{"formula": "SrCa2Ti2O7", "sg": "P42/mnm, #136", "xc": "HSE06", "calculated bandgap [eV]": 3.57}
{"formula": "K2LiSnF6", "sg": "R-3m, #166", "xc": "HSE06", "calculated bandgap [eV]": 3.52}